First-principles data

Formula & Space group & Case & Method & Energy difference ΔE with respect to the unstrained lattice [meV atom⁻¹] & ⟨σ$_{∥}$⟩ (tension positive) [GPa] \\
\hline
tetragonal FeMnNi$_{6}$ & P4/mmm, #123 & -2.25% biaxial strain in the (110) plane & MEAM (force field) & 12.09 & -7.780 \\